tetragonal Li2Ca4SbAsO2 in P4/mmm, carriers: both
functional: HSE06 hybrid DFT
HSE06 electron effective mass along the lightest direction: 0.14 m_e
HSE06 conduction-band effective mass in the heavy-mass direction: 0.39 m_e
assured conduction-band density of states effective mass at the HSE06 level: 0.26 m_e
electron Fermi-surface complexity factor calculated with the HSE06 hybrid functional: 1.1
assured electron Fermi-surface complexity factor Nv*K* at the HSE06 level: 1.1
min[E_CB2(k) − E_CB1(k)] for k near the CBM (HSE06): 1.31 eV

trigonal TaMo2 in P-3m1, (21-30)-oriented surface
functional: r2SCAN meta-GGA
surface energy γ: 3.2 J/m2

orthorhombic NaAu2Tl in Cmcm
functional: r2SCAN meta-GGA
mean atomic volume: 23 Å³/atom

monoclinic UWO6 in P21
functional: r²SCAN+U
formation energy from the elements: -2.7 eV/atom

hexagonal PtTaN2 in P63/mmc
functional: r2SCAN meta-GGA
mean atomic volume: 13 Å³/atom

tetragonal Cu2SCl in P-4m2, (0 0 1)-oriented surface
functional: r2SCAN meta-GGA
surface energy γ: 0.3 J/m2

rhombohedral TiNb2Te6 in R-3
functional: vdW-DF-cx
D_calc: 7.20 g/cm3
formation energy with respect to competing phases: 37 meV/atom
N(EF): 0.68 per eV per atom

monoclinic Na6NiO4 in Cc
functional: r²SCAN+U
remark: the magnetic order is undecided
maximum on-site magnetic moment: 1.60 μB
magnetic polarization J: 0.16 T
lowest energy among non-FM spin configurations, referenced to FM: 0.0 meV per magnetic atom